Calculated properties

vdW-DF-cx run on La2Pd6B (P-3m1), neutral Pd-on-La antisite, 27-atom cell finished: D(E) averaged from about 0.4 eV below to about 0.4 eV above EF = 0.340 states/eV per atom